1. rhombohedral KNbO3, neutral O_{i}, 35-atom host supercell, chemical potentials taken from the elemental phases: r²SCAN formation energy 1.66 eV
2. Rh6In3B2Sn2 in P-62m, neutral In-on-Rh antisite, 26-atom cell, from the pure elements: HSE06 (remark: doubtful: it includes the strain energy of another functional's geometry) formation energy 1.62 eV
3. Sc5Rh2Au in Fmmm, neutral Vac_{Au}, 32-atom host supercell, chemical potentials taken from the elemental phases: HSE06 (remark: doubtful: it includes the strain energy of another functional's geometry) formation energy 2.71 eV
4. CdHg3Te4 in I-42m, neutral Vac_{Hg} (site 1 of 2), 32-atom host supercell, chemical potentials taken from the elemental phases: SCAN (remark: doubtful: it includes the strain energy of another functional's geometry) formation energy 1.61 eV
5. Cs4Ag2PBi in Amm2, neutral Bi_{Ag}, 32-atom host supercell, chemical potentials taken from the elemental phases: SOGGA (remark: doubtful: it includes the strain energy of another functional's geometry) formation energy 0.19 eV
6. Nb2RuPd5 in Pbam, neutral Pd_{Ru}, 32-atom host supercell, chemical potentials taken from the elemental phases: PBEsol formation energy 0.38 eV
7. Ir2Cu3Al3 in P3m1, neutral Vac_{Cu} (next to 4 Al, 3 Cu and 4 Ir), 32-atom host supercell, chemical potentials taken from the elemental phases: vdW-DF-C09 (remark: doubtful: it includes the strain energy of another functional's geometry) formation energy 0.21 eV
8. Y8P3S4 in C2/m, neutral Vac_{P} (site 1 of 2), 30-atom host supercell, chemical potentials taken from the elemental phases: LDA (remark: doubtful: it includes the strain energy of another functional's geometry) formation energy 4.21 eV
9. Ga4AlBP6 in P3m1, neutral Vac_{Ga} (site 4 of 4), 48-atom host supercell, chemical potentials taken from the elemental phases: PET-OMat-S (machine-learned potential) formation energy 3.81 eV
10. TaWMo2Se8 in Cm, neutral Mo-on-Se antisite (site 8 of 8), 24-atom cell, from the pure elements: HSE06 (remark: doubtful: it includes the strain energy of another functional's geometry) formation energy 3.87 eV
11. Y2ZnAl in Amm2, neutral Zn vacancy, 24-atom cell, from the pure elements: BEEF-vdW (remark: doubtful: it includes the strain energy of another functional's geometry) formation energy 1.72 eV
12. Hf5Ta2C7 in C2/m, neutral C vacancy (site 1 of 4), 42-atom cell, from the pure elements: PET-OMAD-S (machine-learned potential) formation energy 1.41 eV
13. Co2Pt in Pnma, neutral Vac_{Co} (site 2 of 2), in the cobalt-rich limit, using a cell of 24 atoms: SOGGA11 (remark: doubtful: it includes the strain energy of another functional's geometry) formation energy 1.47 eV
14. In8As7Sb in P-4m2, neutral Vac_{As} (site 1 of 3), 32-atom host supercell, chemical potentials taken from the elemental phases: r²SCAN formation energy 3.05 eV
15. RuPtO4 in I41md, neutral Vac_{Ru}, 24-atom host supercell, chemical potentials taken from the elemental phases: LDA (remark: doubtful: it includes the strain energy of another functional's geometry) formation energy 5.04 eV
16. Ba2ThCu2Se5 in C2/m, neutral Th_{i}, 30-atom host supercell, chemical potentials taken from the elemental phases: r²SCAN formation energy 3.68 eV